Simulation summary

compound	space group	system	functional	remark	result
C dangling bond with three Si neighbors and an added H atom near the polar 4H-SiC/SiO2 interface in model 4	-	depth 0.9 Å in the 4H-SiC, SiO2 on C-face (000-1), interface 2	hybrid DFT (HSE06)	one site in one model; a lower structure may be missing; this method missed its lab check	passivation reaction energy (negative if exothermic) exchanging atoms with H2 molecules (Fermi level at mid-gap of 4H-SiC) -2.11 eV
F-terminated monoclinic HfO2(001) (7.6 bridging F/nm²)	-	surface Hf atom (bonded to 4 O, 2 F and H, and to C of the adsorbate; 1.0 Å below the adsorbate-free surface's top heavy atom) beside intact adsorbed ZnEt2, at a coverage of 0.95/nm²	r²SCAN ΔSCF on r²SCAN+rVV10 geometries	its lab check passed, but had no case like this; one of several forms of this termination; the surface is metastable, as it has a lower form; less sure for a transition metal in a compound	core-level Hf 4f7/2 binding-energy shift (relative to the substrate's own line) 0.17 eV; initial-state part of the Hf 4f7/2 shift (relative to the substrate's own line) 0.08 eV; final-state (screening) part of the Hf 4f7/2 shift (relative to the substrate's own line) 0.09 eV
monoclinic zirconia	-	Hf substituting for Zr neighboring Cl substituting for O, q = 0, S = 1/2, 3-fold coordinated O site with a mean Zr–O distance of 2.09 Å, approximate C1 symmetry	DD-PBE0 on HSE06 geometries	-	net spin on all the Cl atoms 0.01 electrons; net spin on all the Hf atoms 0.00 electrons; net spin on all the O atoms 0.28 electrons; net spin on all the Zr atoms 0.70 electrons
(101) face of α-cristobalite (SiO2) bearing 4.9 single silanols (≡Si–OH) per square nanometre	-	reaction O-GaEt2* + N2H4 → O-GaEt(NHNH2)* + C2H6 (co-reactant's ligand exchange; following O-H* + GaEt3 → O-GaEt2* + C2H6; the grafted Ga is bonded to one O and one OH of the surface), in-plane supercell area of 1.63 nm²	rev-vdW-DF2//r²SCAN+rVV10	r2SCAN+rVV10 missed its lab check on barriers	activation barrier (from the adsorbed state) 1.13 eV; transition-state energy (relative to the separated reactants) 0.05 eV; reverse barrier (from the adsorbed products) 0.94 eV
p(2×2)-O on Ru(0001) at a quarter monolayer in hcp hollows	-	band of the antisymmetric Ti-O stretch of O bonded to three Ru and Ti (mixed with the Ru-O stretch of O bonded to three Ru and Ti; one mode per cell) at the reacting site after the step TiCl4 → TiCl3* + Cl*, in-plane cell area of 1.0 nm²	r²SCAN+rVV10	not checked against measurements; the product may have lower forms	infrared intensity (per cell, field normal to the surface) 12 km/mol
gaseous Mg(EtCp)(OH)	-	name: (ethylcyclopentadienyl)(hydroxo)magnesium	CCSD(T)//ωB97X-D3(BJ)	not checked against measurements	vertical ionization energy 8.56 eV; adiabatic ionization energy 8.17 eV
Tm-doped monoclinic ZrO2 (P21/c) with Tm on 12.5% of cation sites and charge-compensating vacancies on 3.12% of O sites	-	zero pressure, one Zr28Tm4O62 SQS	HSE06 on r²SCAN+rVV10 geometries	not checked against measurements	energy relative to the polar Pca21 phase -48.4 meV per formula unit
clean (111) surface of platinum	-	O atom (bonded to Mo, and to Pt of the surface) of intact adsorbed MoO2Cl2, at a coverage of 0.94/nm²	PBEsol ΔSCF on r²SCAN+rVV10 geometries	its lab check passed, but had no case like this; partly dissociated, with a bond stretched by over 18%	core-level O 1s binding energy (from the Fermi level, calibrated to one measured line) 530.00 eV
aluminum nitride	-	Ti substituting for Al neighboring Hf substituting for Al, charge -1, spin 3/2, about C1 symmetry, nucleus: N with 4 Al at 1.87 to 1.92 Å, 3.53 Å from the atom with the most spin	r²SCAN on HSE06 geometries	the ground state is unsure; in a test radical the isotropic part was over 25% off the all-electron value	isotropic ¹⁴N hyperfine coupling a 5.62 MHz; axial ¹⁴N hyperfine coupling b (A∥ = a + 2b) 0.52 MHz
protonolysis reaction GeH4(g) + HN(CH3)2(g) → GeH3N(CH3)2(g) + H2(g)	-	-	r²SCAN-D4//ωB97X-D3(BJ)	the same calculation in ωB97M-V missed its lab check on activation energies	activation enthalpy at 298 K (from separated reactants, singlet path) 162.7 kJ/mol
TiN(111) with a full layer of NH in place of the next N layer	-	band of the antisymmetric Ti-N stretch of NH bonded to three Ti (mixed with the antisymmetric Ti-N stretch of N bonded to Mo and three Ti; 13 modes per cell) at the reacting site after the step N-H* + MoO2Cl2 → N-MoO2Cl* + HCl, in-plane cell area of 0.9 nm²	rev-vdW-DF2	an idealized termination; the product may have lower forms	mean length of the stretching bonds 2.029 Å
interstitial H in a non-crystalline In-Sn-Zn mixed oxide (In:Sn:Zn = 3:1:2 by moles of metal)	-	electron chemical potential at the CBM, ½H2 as the reservoir	DFT (r2SCAN)	a learned potential made the glass; the activation energy is too high, to judge by measurements on In-Ga-Zn oxides	standard deviation over samples of the lowest formation energy plus long-range migration barrier (charge +1) 0.10 eV
the aqueous cleavage of the Si-N bond of Si(NH2)3-NH2 (a cluster model of silicon nitride) by F⁻	-	6 further explicit waters, etchant at 1 mol/L, associative path	ωB97M-V/C-PCM//B3LYP-D4	this method missed its lab check	Gibbs energy of the product complex relative to the separated reactants (25 °C) -18.3 kJ/mol
amorphous In-Zn-O with In:Zn = 1:5	-	O atom (bonded to 4 Zn; 3.84 Å from the defect) at interstitial H (charge -1; as a hydroxyl; nearest metals Zn at 2.4 Å, Zn at 2.4 Å, Zn at 2.4 Å, Zn at 2.6 Å and Zn at 2.7 Å)	HSE06 on r²SCAN geometries	such values missed their lab check; a learned potential made the glass; metals trap two of the electrons, and in HSE06 such forms are almost never as stable as charge +1; includes a lasting rearrangement of the glass	quadrupole coupling C_Q of ¹⁷O 2.92 MHz
Ta2N	P-31m	Zn migration by the interstitial mechanism	optB86b-vdW on r²SCAN geometries	not checked against measurements	migration barrier (within the (001) plane) 1.40 eV; migration barrier (in all three dimensions) 2.99 eV; solution energy at the highest saddle (against bulk Zn) 6.73 eV; energy of the true interstitial above the lowest form, where it takes a host atom's site 0.00 eV; migration barrier as a true interstitial, never resting on a host atom's site 1.40 eV
rutile SnO2	P42/mnm	Pt on Sn's site	r²SCAN with HSE06 band edges	such peaks were too low in GaN	emission peak if radiative (electron capture at charge +1) 1.05 eV
gallium nitride	-	N vacancy neighboring Ge substituting for Ga, charge +1, spin 1/2, about C3v symmetry, nucleus: N with 4 Ga at 1.94 to 1.96 Å, 4.56 Å from the atom with the most spin, mean of 6 alike	r²SCAN on HSE06 geometries	in a test radical the isotropic part was over 25% off the all-electron value	isotropic ¹⁴N hyperfine coupling a 1.26 MHz; axial ¹⁴N hyperfine coupling b (A∥ = a + 2b) 0.23 MHz
Al6 Re1	Cmcm, no. 63	no deviation from stoichiometry	r²SCAN + transition-state theory with r²SCAN vibrations	this method missed its lab check on diffusion in compounds; a lower path may exist	Arrhenius activation energy at 300 °C of the net-transport (not tracer) diffusivity of whole formula units (along c) 4.35 eV; log10 of the net-transport (not tracer) diffusivity of whole formula units in cm²/s at 100 °C (along c) -55.5; log10 of the net-transport (not tracer) diffusivity of whole formula units in cm²/s at 300 °C (along c) -35.1; log10 of the net-transport (not tracer) diffusivity of whole formula units in cm²/s at 400 °C (along c) -29.4; prefactor of the net-transport (not tracer) diffusivity of whole formula units (along c) 2000 cm²/s; activation volume of the net-transport (not tracer) diffusivity of whole formula units (along c) -1.12 atomic volumes
clean (110) surface of molybdenum	-	band of the antisymmetric W-C stretch of C bonded to O and W (one mode per cell) at the reacting site after the step W(CO)6 → W(CO)5* + CO*, in-plane cell area of 1.1 nm²	rev-vdW-DF2	such values missed their lab check in r2SCAN+rVV10; the product may have lower forms	harmonic wavenumber 402 cm-1
AlH3(N(CH3)3) adsorbed on Al-terminated θ-CuAl2(001) precovered with 2.2 hfac per nm²	-	1.83 nm² cell, hfac: hexafluoroacetylacetonate	optB88-vdW//rev-vdW-DF2	the same calculation in rev-vdW-DF2 missed its lab check on clean surfaces; the surface itself rearranges; the layer rearranges into a lower form than its reference; the layer has a lower arrangement that the search missed; the search may have missed a lower arrangement of the layer; the clean surface's cell may differ in width	change in adsorption energy from the clean surface (positive if weaker) -0.45 eV
amorphous Ga-Zn-O with Ga:Zn = 2:1	-	Zn atom (neighbours O at 1.97, 2.00 and 2.02 Å; H at 1.69 Å; nearest metal Zn at 2.91 Å; 1.69 Å from the defect) at an O vacancy holding one H (charge -1; as H on metal; the missing O was bonded to 2 Ga and 2 Zn; nearest metals Ga at 1.8 Å, Zn at 2.1 Å, Zn at 2.1 Å, Ga at 2.4 Å and Ga at 3.3 Å)	DFT (r2SCAN)	such values missed their lab check; a learned potential made the glass; metals trap two of the electrons; includes a lasting rearrangement of the glass	quadrupole coupling C_Q of ⁶⁷Zn -15.9 MHz; field-gradient asymmetry η 0.64
amorphous indium gallium zinc oxide with an atomic ratio of In:Ga:Zn = 1:1:4	-	O atom (bonded to 1 In, 1 Ga and 1 Zn; 3.64 Å from the defect) at interstitial H (charge +1; as a hydroxyl; nearest metals Zn at 2.4 Å, In at 2.5 Å, Zn at 2.5 Å, In at 2.6 Å and Zn at 2.7 Å)	DFT (r2SCAN)	not checked against measurements; a learned potential made the glass; includes a lasting rearrangement of the glass; without the cell's charged background, about 0.2 eV higher per unit of positive charge; with the core hole its sign may differ	initial-state O 1s binding-energy shift (relative to its element's mean in the defect-free film) -0.32 eV; initial-state O 1s binding-energy shift (relative to the same atom without the defect) 0.04 eV
gaseous IrFCl3	-	name: trichlorofluoroiridium	G0W0@ωB97X-D3(BJ)//ωB97X-D3(BJ)	not checked against measurements	binding energy of occupied level 1 (counted from the highest, with levels of like energy grouped) 11.3 eV; binding energy of occupied level 2 (counted from the highest, with levels of like energy grouped) 11.3 eV; binding energy of occupied level 3 (counted from the highest, with levels of like energy grouped) 11.4 eV; binding energy of occupied level 4 (counted from the highest, with levels of like energy grouped) 11.6 eV; binding energy of occupied level 5 (counted from the highest, with levels of like energy grouped) 11.8 eV; binding energy of occupied level 6 (counted from the highest, with levels of like energy grouped) 12.0 eV
reaction iPr-amd* → CH3CH(CH3)NCCH3* + CH3CH(CH3)N* on Al/Cu-terminated η2-CuAl(001) (axes b < c < a)	-	iPr-amd: N,N'-diisopropylacetamidinate	optB88-vdW//rev-vdW-DF2	the same calculation in rev-vdW-DF2 missed its lab check	activation barrier from the adsorbed reactant 1.08 eV